- Pd2Ag (I4/mmm): PET-OMat-S (machine-learned potential) bulk modulus B_0 135 GPa
- Sc₂SbS (R-3m): vdW-DF3-opt1 formation enthalpy -1.53 eV/atom
- Hf2Al (Cmcm): PBEsol formation enthalpy -0.25 eV/atom
- hafnium nitride (P6₃/mmc), -2.25% [0001] uniaxial strain, lateral dimensions fixed: HISS (remark: doubtful) average Fermi velocity 8.856 10⁵ m/s
- Ga₂Ti (Cmmm), +2.4% [010] uniaxial strain: LAK D(E) averaged from about 0.2 eV below to about 0.2 eV above E_F 0.404 states/eV per atom
- Al₄CuNi₂ (R3m): EAM (force field) (remark: doubtful: it relaxed to a cell whose proportions differ from the given one's by over 8%; without LO-TO splitting) highest phonon wavenumber at q = 0 (without LO–TO splitting) 295 cm⁻¹
- RhHfLiGe (F-43m): r2SCAN effective mass of electrons 0.59 m₀
- HgLi₂SiS₃Se (Cm): PBEsol (remark: doubtful) hole effective mass m_h* harmonically averaged over directions 1.391 m₀
- Nb₆Al₂MgC₃ (Cm), Cm ordered phase, 67% dissimilar pairs: PBEsol calculated energy band gap 0.00 eV
- Cu₃Zr₅ (P4/mmm): PBEsol volume 18.2 Å^3/atom
- Au2Ag2Ga (P4/mbm), -1% uniaxial strain along [110]: r2SCAN (remark: doubtful) strain energy 0.378 meV/atom
- Cd₅HfSc₄ (P4/mmm): optB88-vdW (remark: doubtful: it includes the strain energy of another functional's geometry) formation enthalpy -0.29 eV/atom